Calculated properties

r²SCAN run on Sc-Sn compound Sc5Sn3 (P6_3/mcm) finished: shear modulus = 56 GPa, Young's modulus = 135 GPa
r²SCAN run on Sr2Pb2HoCu3O8 (P4/mmm) (remark: 4f moments left out) finished: net magnetic moment = 0.00 μB per atom